First-principles data

formula & system & method & remark & result \\
\hline
clean TiN(100) & reaction Mo(CO)6 → Mo(CO)5* + CO* at a full inhibitor layer of benzenethiol (bound by PhSH → C6H5S* + ½ H2; 2.8 per nm²), less one molecule per cell,, cell footprint 1.78 nm² & rev-vdW-DF2//r²SCAN+rVV10 & not checked against measurements; its electronic state is in doubt; the inhibitors move aside, over an unknown barrier & activation energy Ea referenced to the adsorbed state 1.02 eV \\
bare Ge(100), with buckled dimers (p(2×2)) & reaction Si2H6 → SiH3* + SiH3*, 1.28 nm² cell & HSE06-D3(BJ)//r²SCAN+rVV10 & r2SCAN+rVV10 missed its lab check on barriers; a higher saddle may lie on the way; a lower path may exist; an unconfirmed saddle & activation energy Ea referenced to the adsorbed state 0.89 eV; TS energy relative to separated reactants 0.16 eV \\
dimerized (100) face of Si0.5Ge0.5 (2×1 reconstruction, every dimer atom singly H-terminated) & reaction Ge-H* + PH2(tBu) → Ge-PH2* + isobutane (PH2(tBu) = (tert-butyl)phosphine), cell footprint 1.22 nm² & optB88-vdW//r²SCAN+rVV10 & r2SCAN+rVV10 missed its lab check on barriers; a lower path may exist; a structure isn't fully relaxed; one random arrangement of the alloy & activation energy Ea referenced to the adsorbed state 2.71 eV; TS energy relative to separated reactants 2.24 eV \\
a-HfO2 (6.7 OH/nm²) & reaction MoOCl4 → MoOCl3* + Cl*, cell footprint 1.19 nm² & rev-vdW-DF2//r²SCAN+rVV10 & r2SCAN+rVV10 missed its lab check on barriers; a lower path may exist; a proton moves first, over the path's highest saddle; includes a rearrangement of the surface; one patch of a glass that a learned potential made; other bonds change too & activation energy Ea referenced to the adsorbed state 0.36 eV \\
native oxide of tungsten, modeled as amorphous WO3 with 4.1 OH per nm² & reaction Mo(MeCp)(CO)2(NO) → Mo(CO)2(NO)* + MeCp* (Mo(MeCp)(CO)2(NO) = dicarbonyl(methylcyclopentadienyl)(nitrosyl)molybdenum), cell footprint 1.46 nm² & r²SCAN+rVV10 & this method missed its lab check on barriers; from a constrained structure, not a true saddle; one patch of a glass that a learned potential made & activation energy Ea referenced to the adsorbed state 1.43 eV; TS energy relative to separated reactants 0.55 eV \\
bare Ru(0001) & reaction CH3S* + H2O → MeSH + OH* at a full inhibitor layer of methanethiol (bound by MeSH → CH3S* + ½ H2; 6.3 per nm²), 1.57 nm² cell & rev-vdW-DF2//r²SCAN+rVV10 & r2SCAN+rVV10 missed its lab check on layers' densities and losses; a higher saddle may lie on the way & activation energy Ea referenced to the adsorbed state 1.11 eV; TS energy relative to separated reactants 0.65 eV \\
β-Si3N4(0001) with 6.0 Si-H/nm² and 6.0 NH/nm² & reaction Si-H* + HfCp(NMe2)3 → Si-NMe2* + HfH(C5H5)(NMe2)2 (HfCp(NMe2)3 = (cyclopentadienyl)tris(dimethylamido)hafnium), cell footprint 1.50 nm² & HSE06-D3(BJ)//r²SCAN+rVV10 & r2SCAN+rVV10 missed its lab check on barriers & activation energy Ea referenced to the adsorbed state 1.63 eV; TS energy relative to separated reactants 0.72 eV \\
a-Al2O3 at 7.2 OH nm⁻² with surface-bound O-Mo(PhEt)(PhEt·H)* from the bis(ethylbenzene)molybdenum + O-H* step that moves H onto a PhEt ring & reaction Mo(PhEt)(PhEt·H)* + H2 → Mo(PhEt·H)(H2)* + PhEt, cell footprint 2.22 nm² & rev-vdW-DF2//r²SCAN+rVV10 & not checked against measurements; a lower path may exist; one patch of a glass that a learned potential made; the slab has a lower form & activation energy Ea referenced to the adsorbed state 1.13 eV; TS energy relative to separated reactants 1.07 eV \\